First-principles data

Crystal & Case & Functional & Remark & Result \\
\hline
amorphous Si$_3$N$_4$ surface with 4.3 NH$_2$ nm⁻² and 4.3 NH nm⁻² & reaction N-H* + Hf(NMe2)4 → N-Hf(NMe2)3* + HNMe2 (Hf(NMe2)4 = tetrakis(dimethylamido)hafnium) at a full inhibitor layer of hexafluoroacetylacetone (enol) (bound by Hhfac + NH2* → C5HO2F6* + NH3; 1.7 per nm²), 1.16 nm² cell, gas at 10 Pa & transition-state theory on rev-vdW-DF2//r²SCAN+rVV10 & not checked against measurements; its edge-sharing tetrahedra may be unusually reactive; one patch of a glass that a learned potential made; the slab has a lower form; with estimated vibrations & log10 of the net turnover frequency in s⁻¹ at 150 °C, neglecting competing reactions -26.3; log10 of the net turnover frequency in s⁻¹ at 250 °C, neglecting competing reactions -22.6; log10 of the net turnover frequency in s⁻¹ at 350 °C, neglecting competing reactions -20.0 \\
methyl-terminated amorphous SiO$_2$ with residual OH (2.8 Si-CH$_3$ and 1.4 OH per nm²), a model of SiOCH & reaction [C4H12NSi]* + RuCpEt(CO)2 → [C4H12NSi]Ru(C5H5)Et(CO)* + CO (RuCpEt(CO)2 = dicarbonyl(cyclopentadienyl)(ethyl)ruthenium) at a full inhibitor layer of bis(dimethylamino)dimethylsilane (bound by SiMe2(NMe2)2 + H* → SiC4H12N* + C2H7N; 0.7 per nm²), 1.45 nm² cell, gas at 10 Pa & transition-state theory on rev-vdW-DF2//r²SCAN+rVV10 & not checked against measurements; from a constrained structure, not a true saddle; one patch of a glass that a learned potential made; the slab may have a lower form; with estimated vibrations & log10 of the net turnover frequency in s⁻¹ at 150 °C, neglecting competing reactions -24.4; log10 of the net turnover frequency in s⁻¹ at 250 °C, neglecting competing reactions -20.0; log10 of the net turnover frequency in s⁻¹ at 350 °C, neglecting competing reactions -17.1 \\
a-Al$_2$O$_3$ with a surface OH coverage of 7.2 per nm² & reaction O-H* + MoCl5 → O-MoCl4* + HCl at a full inhibitor layer of CF3C2H4SH (bound by CF3C2H4SH + OH* → C3H4SF3* + H2O; 2.7 per nm²), 1.11 nm² cell, gas at 10 Pa & transition-state theory on optB88-vdW//r²SCAN+rVV10 & not checked against measurements; an unconfirmed saddle; one patch of a glass that a learned potential made; other bonds change too; the slab has a lower form; with estimated vibrations & log10 of the net turnover frequency in s⁻¹ at 250 °C, neglecting competing reactions -5.4; log10 of the net turnover frequency in s⁻¹ at 400 °C, neglecting competing reactions -2.4; log10 of the net turnover frequency in s⁻¹ at 550 °C, neglecting competing reactions -2.4 \\
a-HfO$_2$ with a surface OH coverage of 6.7 per nm² & reaction O-H* + Hf(NMe2)4 → O-Hf(NMe2)3* + HNMe2 (Hf(NMe2)4 = tetrakis(dimethylamido)hafnium) at a full inhibitor layer of 3-hexyne (bound by hexyne + H* → C6H11*; 2.5 per nm²), less one molecule per cell,, 1.19 nm² cell, gas at 10 Pa & transition-state theory on rev-vdW-DF2//r²SCAN+rVV10 & not checked against measurements; one patch of a glass that a learned potential made; with estimated vibrations & log10 of the net turnover frequency in s⁻¹ at 150 °C, neglecting competing reactions -1.7; log10 of the net turnover frequency in s⁻¹ at 250 °C, neglecting competing reactions -2.8; log10 of the net turnover frequency in s⁻¹ at 350 °C, neglecting competing reactions -3.4 \\
pristine Ru(0001) & reaction [C5H7O2]* + Ru(tmm)(CO)3 → [C5H7O2]Ru(tmm)(CO)2* + CO (Ru(tmm)(CO)3 = tricarbonyl(trimethylenemethane)ruthenium) at a full inhibitor layer of acetylacetone (enol) (bound by Hacac → C5H7O2* + ½ H2; 2.5 per nm²), less one molecule per cell,, 1.57 nm² cell, gas at 10 Pa & transition-state theory on rev-vdW-DF2//r²SCAN+rVV10 & not checked against measurements; from a constrained structure, not a true saddle; other bonds change too; the top may be a constrained point on the way into the layer; with estimated vibrations & log10 of the net turnover frequency in s⁻¹ at 150 °C, neglecting competing reactions -4.1; log10 of the net turnover frequency in s⁻¹ at 250 °C, neglecting competing reactions -3.5; log10 of the net turnover frequency in s⁻¹ at 350 °C, neglecting competing reactions -3.0 \\
hydroxylated (-111) surface of monoclinic ZrO$_2$, with 4.5 bridging OH groups per nm² & reaction O-H* + Hf(NMe2)4 → O-Hf(NMe2)3* + HNMe2 (Hf(NMe2)4 = tetrakis(dimethylamido)hafnium) at a full inhibitor layer of bis(dimethylamino)dimethylsilane (bound by SiMe2(NMe2)2 + H* → SiC4H12N* + C2H7N; 2.3 per nm²), 1.33 nm² cell, gas at 10 Pa & transition-state theory on r²SCAN+rVV10 & not checked against measurements; from a constrained structure, not a true saddle; the final products' energy is unknown; the reference layer relaxed to a lower form; with estimated vibrations & log10 of the net turnover frequency in s⁻¹ at 150 °C, neglecting competing reactions -64.2; log10 of the net turnover frequency in s⁻¹ at 250 °C, neglecting competing reactions -53.5; log10 of the net turnover frequency in s⁻¹ at 350 °C, neglecting competing reactions -46.2 \\
clean TiN(100) surface & reaction Mo(PhEt)2 → Mo(PhEt)* + PhEt* (Mo(PhEt)2 = bis(ethylbenzene)molybdenum) at a full inhibitor layer of bis(dimethylamino)dimethylsilane (bound by SiMe2(NMe2)2 → SiC4H12N* + C2H6N*; 1.1 per nm²), less one molecule per cell,, 1.78 nm² cell, gas at 10 Pa & transition-state theory on r²SCAN+rVV10 & not checked against measurements; a by-product's leaving isn't counted; a structure isn't fully relaxed; from a constrained structure, not a true saddle; with estimated vibrations & log10 of the net turnover frequency in s⁻¹ at 150 °C, neglecting competing reactions 4.2; log10 of the net turnover frequency in s⁻¹ at 250 °C, neglecting competing reactions 4.1; log10 of the net turnover frequency in s⁻¹ at 350 °C, neglecting competing reactions 3.8 \\
pristine Co(0001) & reaction [C5H7O2]* + Hf(NMe2)4 → NMe2* + [C5H7O2]Hf(NMe2)3* (Hf(NMe2)4 = tetrakis(dimethylamido)hafnium) at a full inhibitor layer of acetylacetone (enol) (bound by Hacac → C5H7O2* + ½ H2; 2.7 per nm²), 1.47 nm² cell, gas at 10 Pa & transition-state theory on r²SCAN+rVV10 & not checked against measurements; a higher saddle may lie on the way; an unconfirmed saddle; other bonds change too; the product can fall back, so it assumes a further step that takes 1 s; with estimated vibrations & log10 of the net turnover frequency in s⁻¹ at 150 °C, neglecting competing reactions -31.8; log10 of the net turnover frequency in s⁻¹ at 250 °C, neglecting competing reactions -26.9; log10 of the net turnover frequency in s⁻¹ at 350 °C, neglecting competing reactions -25.1 \\